First-principles data

## InMn₄Pd₅ (space group Pmmm, #47)
r²SCAN results
free-carrier plasma frequency: 2.48 eV
r.m.s. Fermi speed: 4.01 ×10⁵ m/s
ρλ: 39.0 ×10⁻¹⁶ Ω m²
minimum unscreened plasma frequency: 1.87 eV
Drude plasma energy (maximum over directions): 3.31 eV
figure of merit ρλ along the optimal transport axis: 27.5 ×10⁻¹⁶ Ω m²

## HLi₂SbSr (space group Cmcm, #63)
r²SCAN results
energy spacing of the two uppermost valence bands: 0.15 eV

## Co₂Y₂Zr (space group Immm, #71)
r²SCAN results
mean Y Bader volume: 17.5 Å³
mean Zr Bader volume: 22.2 Å³
mean Co Bader volume: 23.2 Å³

## Ga₃MnRh₂Ti₃ (space group P-62m, #189)
r²SCAN results
remark: metallic, and in good metals electrons carry most of the heat
B/G: 2.38
longitudinal sound velocity v_L: 5.84 km s⁻¹
shear-wave speed c_s: 3.03 km s⁻¹
average sound velocity: 3.39 km s⁻¹
Debye temperature θ_D: 415 K
κ_ph,min: 1.1 W/(m·K)

## BNa₃O₇SiV (space group P2₁/m, #11)
r²SCAN+U results
net magnetic moment μ: 0.0 μB/atom

## Rh₃V (space group Pmmn, #59)
r²SCAN results
average Bader charge of V: 1.26 e
average Bader charge of Rh: -0.42 e

## In₃IrZr₁₂ (space group P4/mmm, #123)
r²SCAN results
mean Zr Bader volume: 19.3 Å³
mean Ir Bader volume: 28.9 Å³
mean In Bader volume: 29.0 Å³

## Cl₅CuFeK (space group C2/c, #15)
HSE results
largest unsigned sphere-projected magnetic moment among iron sites: 3.55 μ_B
largest unsigned sphere-projected magnetic moment among copper sites: 0.61 μ_B
largest unsigned sphere-projected magnetic moment among chlorine sites: 0.12 μ_B

## AgAl₃Ca₃Sn₂ (space group P-62m, #189)
r²SCAN results
Ca-3d N(E_F) per eV per Ca atom: 0.16
Ag-4d N(E_F) per eV per Ag atom: 0.065
Al-3p N(E_F) per eV per Al atom: 0.20
Sn-5s N(E_F) per eV per Sn atom: 0.038
Sn-5p N(E_F) per eV per Sn atom: 0.20

## In2SnMoO8 (space group Cmmm)
HSE results
computed minimum direct band gap: 2.64 eV
computed SOC-corrected band gap: 2.26 eV
computed minimum vertical band gap in the presence of SOC: 2.64 eV

## MnSnF6 (space group P312)
r²SCAN+U results
ΔH_f: -2.8 eV atom⁻¹

## ordered RbLiPS₃ (space group C2/m, #12)
r²SCAN+rVV10 results
shortest P–S distance: 2.03 Å
shortest Li–S distance: 2.42 Å
shortest Rb–S distance: 3.35 Å